{"compound": "amorphous InGaZnO₄ cooled from the melt at 270 K/ps", "system": "O atom (bonded to 2 In and 1 Ga; 2.83 Å from the defect) at interstitial H (charge -1; as H on metal; nearest metals Zn at 1.7 Å, In at 1.8 Å, Zn at 2.9 Å, Ga at 3.2 Å and In at 3.4 Å)", "method": "r²SCAN", "remark": "such values missed their lab check; a learned potential made the glass; usually not the lowest form at this charge; includes a lasting rearrangement of the glass", "¹⁷O quadrupole coupling constant (C_Q) [MHz]": 4.53, "quadrupolar asymmetry": 0.42}
{"compound": "amorphous indium-gallium oxide (1:1 In:Ga)", "system": "O atom (bonded to 1 In and 2 Ga at 1.82 to 2.14 Å), pristine, quenched model 3", "method": "r²SCAN with semicore states", "remark": "such values missed their lab check; a learned potential made the glass", "¹⁷O quadrupole coupling constant (C_Q) [MHz]": 5.56}
{"compound": "a-InGaZnO (In:Ga:Zn = 1:2:1)", "system": "O atom (bonded to 3 Ga; 3.45 Å from the defect) at an O vacancy (charge +2; the missing O was bonded to 2 Ga and 1 Zn; nearest metals Zn at 2.1 Å, Ga at 2.7 Å, Ga at 2.9 Å, Ga at 3.3 Å and Ga at 3.3 Å)", "method": "LAK on r²SCAN geometries", "remark": "such values missed their lab check; a learned potential made the glass; includes a lasting rearrangement of the glass", "¹⁷O quadrupole coupling constant (C_Q) [MHz]": 5.37}
{"compound": "a-InGaZnO (In:Ga:Zn = 5:1:3)", "system": "O atom (bonded to 4 In; 3.82 Å from the defect) at an O vacancy holding one H (charge -1; as H on metal; the missing O was bonded to 1 Ga and 2 Zn; nearest metals Zn at 2.0 Å, Zn at 2.0 Å, Ga at 2.1 Å, In at 2.6 Å and Ga at 3.3 Å)", "method": "r²SCAN", "remark": "such values missed their lab check; a learned potential made the glass; metals trap two of the electrons, and in HSE06 such forms are almost never as stable as charge +1", "¹⁷O quadrupole coupling constant (C_Q) [MHz]": 0.98, "quadrupolar asymmetry": 0.61}